Simulation summary

[PET-MAD-S 1.6 (machine-learned potential)] ordered SnSb0.5As2.5 (space group Fmm2) (remark: doubtful: the cell and its end members may not have kept one structure): excess enthalpy over a mechanical mixture of Pmm2 SnSb3 and Pmm2 SnAs3 = -21.68 meV/atom
[hybrid DFT (HSE06)] SnSb2As (space group Pmm2) (remark: doubtful: the cell and its end members may not have kept one structure): excess enthalpy over a mechanical mixture of Pmm2 SnSb3 and Pmm2 SnAs3 = 11.73 meV/atom